Calculations on Hf$_{3}$TiZr$_{8}$N$_{4}$ (hafnium titanium zirconium nitride) (space group C2/m) with SevenNet-l3i5 (machine-learned potential) yield a bulk modulus K of 123 GPa.

With HSEsol, we obtain for Pd replacing Hf (PdHf) in B1 HfC (12.5% Pd) a density of electronic states g(E) within roughly 0.4 eV on either side of the Fermi level of 0.082 states/eV per atom.

With rVV10, we obtain for TiHfS$_{2}$Se$_{2}$ (space group C2/m) a density of electronic states g(E) within roughly 0.2 eV on either side of the Fermi level of 0.124 states/eV per atom, an isotropic shear modulus μ (Hill approximation) of 24.86 GPa, an E$_{VRH}$ of 61.34 GPa and a ν$_{VRH}$ of 0.234.

Calculations on ZrGaSe (zirconium gallium selenide) (space group P4/nmm) with HISS yield a theoretical band gap E$_{g}$ of 0.0 eV.